{"formula": "ilmenite-type ZnSnO3", "sg": "R-3", "case": "-3% uniaxial strain along [0001]", "xc": "DFT (PBEsol)", "hole eff. mass (directional harmonic avg.) [m₀]": 2.773, "strain energy per atom [meV per atom]": 5.669, "longitudinal stress in uniaxial tension (+) or compression (−) [GPa]": -5.060}
{"formula": "orthorhombic NO2SrTa", "sg": "Pmc21", "case": "+2% uniaxial strain along [010]", "xc": "DFT (PBEsol)", "remark": "doubtful", "hole eff. mass (directional harmonic avg.) [m₀]": 0.653}
{"formula": "orthorhombic HgMgTe3Zn", "sg": "Imm2", "case": "+5.4% shear strain between [010] and [001]", "xc": "TPSS", "hole eff. mass (directional harmonic avg.) [m₀]": 0.218}
{"formula": "tetragonal MnRbSb", "sg": "P4/nmm", "xc": "hybrid DFT (HSE06)", "remark": "doubtful", "hole eff. mass (directional harmonic avg.) [m₀]": 0.559}
{"formula": "orthorhombic GeHgLi2S2Se2", "sg": "Fmm2", "case": "-2% biaxial strain in the (001) plane", "xc": "SCAN+rVV10", "remark": "doubtful", "hole eff. mass (directional harmonic avg.) [m₀]": 1.012}
{"formula": "monoclinic Br3CdLi", "sg": "C2/m", "xc": "vdW-DF3-opt1", "hole eff. mass (directional harmonic avg.) [m₀]": 0.980}
{"formula": "cubic Br6Li2Pt", "sg": "Fm-3m", "xc": "DFT (LDA)", "remark": "doubtful", "hole eff. mass (directional harmonic avg.) [m₀]": 0.858}
{"formula": "orthorhombic CdPb3SSe3", "sg": "Imm2", "case": "+2% uniaxial strain along [100]", "xc": "r2SCAN+rVV10", "hole eff. mass (directional harmonic avg.) [m₀]": 0.245, "strain energy per atom [meV per atom]": 2.136, "longitudinal stress in uniaxial tension (+) or compression (−) [GPa]": 1.270}
{"formula": "rhombohedral HgPb3S3Se", "sg": "R3m", "xc": "TASK", "hole eff. mass (directional harmonic avg.) [m₀]": 0.526}
{"formula": "orthorhombic BrCl2Li2Rb", "sg": "Immm", "case": "+1.6% uniaxial strain along [010]", "xc": "hybrid DFT (HSE06)", "remark": "doubtful", "hole eff. mass (directional harmonic avg.) [m₀]": 1.500}
{"formula": "C2As2F12N2Te4", "sg": "P21/c", "case": "at 8 GPa", "xc": "rVV10", "remark": "doubtful", "hole eff. mass (directional harmonic avg.) [m₀]": 1.171}
{"formula": "Ca2CdZnO2S2", "sg": "P3m1", "xc": "r2SCAN+rVV10", "hole eff. mass (directional harmonic avg.) [m₀]": 0.624, "modulus of rigidity (Hill average) [GPa]": 34.33, "isotropic Young's modulus in the Voigt–Reuss–Hill (VRH) scheme [GPa]": 89.79, "elastic constant C11 [GPa]": 129.4, "elastic constant C12 [GPa]": 56.46}
{"formula": "K2AlGaS4", "sg": "C2", "xc": "DFT (PBEsol)", "remark": "doubtful", "hole eff. mass (directional harmonic avg.) [m₀]": 2.385}
{"formula": "rhombohedral Au3NbS3Se", "sg": "R3m", "case": "on the lattice of Ag3NbS3Se", "xc": "mTASK", "hole eff. mass (directional harmonic avg.) [m₀]": 0.573}
{"formula": "tetragonal yttrium tantalate", "sg": "P-4m2", "case": "at 5 GPa", "xc": "DFT (r2SCAN)", "hole eff. mass (directional harmonic avg.) [m₀]": 1.366}
{"formula": "Al4PBiSb2", "sg": "I-42m", "xc": "DFT (r2SCAN)", "hole eff. mass (directional harmonic avg.) [m₀]": 0.192}